Experiment gives ZnGeN2 (Pna21) a band gap of 3.4 eV (photoluminescence). derived from HSE06 and from r2SCAN's bands fitted to HSE06's (with spin-orbit coupling) predicts that chalcopyrite ZnGeN2 (temperature: 300, bands: hse06, carriers: holes, doping: 19) has a calculated band gap with SOC of 3.00 eV.
DFT-HSE06 predicts that LiTaW3Si8N16 (R3m, No. 160) has a calculated band gap with SOC of 2.40 eV.
DFT-HSE06 predicts that Cs2Tl2PdSn2Te9 (P42/mcm) has a calculated band gap with SOC of 1.15 eV.
r2SCANh predicts that Ca2Hg2Ti3GeO12 (P21/c, No. 14) has a calculated band gap with SOC of 3.48 eV, a mass density of 6.75 g/cm3 and a decomposition energy (negative if stable) of 50 meV/atom.
DFT-HSE06 gives Cu4B4TeSe7 (P2, No. 3) a calculated band gap with SOC of 2.17 eV, a mass density of 5.79 g/cm3 and a decomposition energy (negative if stable) of 37 meV/atom.
DFT-HSE06 predicts that TlNi3ScHf3Te8 (P3m1) has a calculated band gap with SOC of 0.49 eV.
derived from HSE06 and from r2SCAN's bands fitted to HSE06's (with spin-orbit coupling) predicts that InGa12AlN14 (Pmm2, No. 25) (temperature: 300, bands: hse06, carriers: holes, doping: 19) has a calculated band gap with SOC of 2.54 eV.
r2SCANh predicts that K7NaNb8O16F16 (Pm, No. 6) has a calculated band gap with SOC of 3.81 eV and a decomposition energy (negative if stable) of 30 meV/atom.
HSE06 (with r2SCAN's spin-orbit coupling added) predicts that CaSnTe2 (C2/c) (gap: HSE06, wavelength: 1064, thickness: 500) has a calculated band gap with SOC of 1.56 eV and a calculated lowest direct gap minus fundamental gap (SOC included) of 0.08 eV.
Experiment gives SnSe2 (P-3m1) a band gap of 1.0 eV. r2SCAN's bands with HSE06's correction to the gap (with spin-orbit coupling) predicts that 1T-SnSe2 (P-3m1, No. 164) (temperature: 300, carriers: holes, doping: 20) has a calculated band gap with SOC of 0.97 eV.
DFT-HSE06 predicts that CeHf3Zr4O16 (I-4m2) has a calculated band gap with SOC of 3.67 eV.
HSE06 (with r2SCAN's spin-orbit coupling added) gives K2CuCdSiAs3 (Pm, No. 6) (gap: HSE06, wavelength: 589, thickness: 500) a calculated band gap with SOC of 0.80 eV and a calculated lowest direct gap minus fundamental gap (SOC included) of 0.00 eV.
DFT-HSE06 predicts that La4Sc3AlO12 (P21/c, No. 14) has a calculated band gap with SOC of 5.89 eV.
DFT-HSE06 gives MgZn3Be4Te8 (P-4) a calculated band gap with SOC of 2.50 eV, a mass density of 5.11 g/cm3 and a decomposition energy (negative if stable) of 23 meV/atom.
DFT-HSE06 gives Rb16HgZn4P8 (R-3m, No. 166) a calculated band gap with SOC of 1.56 eV, a mass density of 3.13 g/cm3 and a decomposition energy (negative if stable) of 17 meV/atom.
r2SCAN+U gives Ga2AlV3O12 (C2/m, No. 12) a calculated band gap with SOC of 2.70 eV.
r2SCAN's bands with HSE06's correction to the gap (with spin-orbit coupling) predicts that Pd3SnO8 (P21/c, No. 14) (temperature: 900, carriers: electrons, doping: 19) has a calculated band gap with SOC of 1.75 eV.
DFT-HSE06 gives PbLa2Ti4O12 (I4/mmm) a calculated band gap with SOC of 3.09 eV, a mass density of 6.16 g/cm3 and a decomposition energy (negative if stable) of 57 meV/atom.
r2SCAN+U predicts that Na4Cu2TiGeO8 (P-1, No. 2) has a calculated band gap with SOC of 1.88 eV.
DFT-HSE06 predicts that Cs8TlPb6BiO12 (P1) has a calculated band gap with SOC of 1.69 eV, a mass density of 6.18 g/cm3 and a decomposition energy (negative if stable) of 10 meV/atom.
DFT-HSE06 predicts that ordered Ge0.125Si0.875O2 (P3121, No. 152) has a calculated band gap with SOC of 7.24 eV, a mass density of 2.76 g/cm3 and a decomposition energy (negative if stable) of 15 meV/atom.
DFT-r2SCAN gives Na2Cu4TiWTe8 (I-4m2, No. 119) a calculated band gap with SOC of 0.67 eV.
HSEsol gives La2YTa2NbO12 (C2/c, No. 15) a calculated band gap with SOC of 5.35 eV, a mass density of 7.25 g/cm3 and a decomposition energy (negative if stable) of 17 meV/atom.
r2SCAN's bands with HSE06's correction to the gap (with spin-orbit coupling) gives Zn2GeSiN4 (I-4, No. 82) (temperature: 300, carriers: electrons, doping: 19) a calculated band gap with SOC of 3.98 eV.